First-principles data

ordered Hf₀.₂₅Zr₀.₇₅Co (Pmmm) / DFT-r2SCAN / bulk modulus 137 GPa
As₆Pa₂Rb₃U (C2/m) / r2SCAN+rVV10 / mean electron mass 16.00 electron masses
IrMgO₆Sr₃ (R-3c) / DFT-r2SCAN / site moments (Ir) 0.47 μB
PRhSe (P2₁/c) / DFT-r2SCAN / calculated least direct gap 1.07 eV
BaFe₂Ga₃ (Cmcm) / DFT-r2SCAN / states at the Fermi level per eV per atom of its element (Ba 5d) 0.52 / states at the Fermi level per eV per atom of its element (Fe 3d) 0.94 / states at the Fermi level per eV per atom of its element (Ga 4s) 0.024 / states at the Fermi level per eV per atom of its element (Ga 4p) 0.21
AlCsP₂S₄Se₃ (C2) / r2SCAN+rVV10 / energy of formation -0.69 eV per atom
CaGeSn (P3m1) / DFT-HSE06 / calculated band gap 0.00 eV
LaSc4Cu5 (P4/mmm) / DFT-r2SCAN / field gradient Vzz (La) -21.2 ×10²¹ V/m² / field gradient's asymmetry (La) 0.00 / quadrupole coupling size (La) 105 MHz / highest NQR line (La) 22.6 MHz
Br₈FeK₃Rb₃ (C2/m) / r2SCAN+U+rVV10 / calculated least direct gap 3.19 eV
HgSe (Pnma) / r2SCAN+rVV10 shifted to the HSE06 gap / calculated onset above band gap 0.01 eV / onset of direct absorption at 10 per μm 2.01 eV / direct absorption at 589 nm 11 per μm / efficiency of an ideal solar cell 0.5 μm thick by direct absorption 24.8 %
Gd₃O₂₄Y₁₃ (P1) / DFT-r2SCAN / elastic constant (C45) 9.3 GPa / elastic constant (C46) 0.0 GPa / elastic constant (C56) 0.0 GPa
GeSi2S6 (C2/c) / DFT-HSE06 / calculated least direct gap 2.77 eV / calculated band gap with spin-orbit coupling 2.77 eV
C₆H₉GdO₉ (P2₁) / r2SCAN+rVV10 / elastic constant (C46) -3.3 GPa
C₂H₈Cl₃MnN (P2₁/c) / r2SCAN+rVV10 / hole mass (along b) 11 m_e / hole mass (along c) 29 m_e
Al₂Se₃ (I4₁md) / r2SCAN+rVV10 / gap slope with pressure -79.9 meV/GPa / calculated gap slope with log volume 2.31 eV / calculated least direct gap slope with log volume 2.31 eV / hydrostatic bulk modulus 28.9 GPa
Al₄Fe₂Ni (I4/mmm) / DFT-r2SCAN / calculated band gap 0.00 eV
LaRh₃Si₇ (R-3c) / DFT-r2SCAN / interband onset 0.35 eV / sunlight absorbed by an opaque piece 50 % / daylight through a 10 nm film 20 % / width of hyperbolic range 0.00 eV / mean interband ε2 from 800 to 2500 nm 19
MnS₂ (P6₃mc) / r2SCAN+rVV10 / hole mass (in the ab plane) 0.45 m_e / hole mass (along c) 3.6 m_e
Ra2SrS3 (P-3m1) / r2SCAN+rVV10 / hole mass (in the ab plane) 1.2 m_e / hole mass (along c) 1.2 m_e
YCoSn (Pnma) / DFT-r2SCAN / bulk over shear modulus 1.52 / longitudinal sound speed 4.57 km/s / transverse sound speed 2.70 km/s / mean sound speed 3.00 km/s / Debye temperature 323 K / minimum lattice thermal conductivity 0.73 W/(m K)
CuSb₃Zr₂ (P-4m2) / DFT-r2SCAN / unscreened plasma energy of free electrons 3.58 eV / least unscreened plasma energy over polarisations 1.79 eV / lowest plasmon 16.81 eV / sunlight absorbed by an opaque piece 49 % / daylight through a 10 nm film 31 % / width of hyperbolic range 0.06 eV
Cu₂EuGe₂ (I4/mmm) / DFT-r2SCAN / field gradient Vzz (Eu) 2.54 ×10²¹ V/m² / field gradient's asymmetry (Eu) 0.22 / quadrupole coupling size (Eu) 55.4 MHz / highest NQR line (Eu) 16.5 MHz / field gradient Vzz (Cu) -0.51 ×10²¹ V/m² / field gradient's asymmetry (Cu) 0.03
Fe₄RuSc (F-43m) / DFT-r2SCAN / unscreened plasma energy of free electrons 2.79 eV / lowest plasmon 9.41 eV / plasmonic quality −ε1/ε2 at 633 nm 0.20 / sunlight absorbed by an opaque piece 39 % / daylight through a 10 nm film 19 % / mean interband ε2 from 800 to 2500 nm 47
Ba3Bi2O (Pbam) / r2SCAN+rVV10 / energy of formation -1.69 eV per atom